Computed values

Al₂Ga₂InAsSb₄ (C2) was studied in r²SCAN, where its crystal density equals 4.999 g cm⁻³, its average nearest-neighbor distance ⟨dNN⟩ equals 2.628 Å, its cell parameter a equals 6.152 Å, its b-axis lattice constant equals 30.55 Å, its c lattice constant equals 6.151 Å and its lattice angle β of the conventional cell equals 90.11 deg.